Mo-Pd compound MoPd4 in R-3m, rhombohedral, +0.75% equibiaxial strain in (0001) by DFT-r2SCAN (remark: without LO-TO splitting) -> ω_max(Γ) 240 1/cm
CsRbLi4BiSb in Pmm2, at 4 GPa by DFT-PBEsol -> volume 25.7 Å^3/atom
WSSe in P3m1, trigonal by GFN1-xTB (tight binding) (remark: doubtful: it relaxed to a cell whose proportions differ from the given one's by over 8%) -> lowest zone-centre optic mode frequency (negative when imaginary) 15.53 1/cm
MoZn in P21/m by r2SCAN+rVV10 (remark: doubtful: it includes the strain energy of another functional's geometry) -> formation energy 0.05 eV atom⁻¹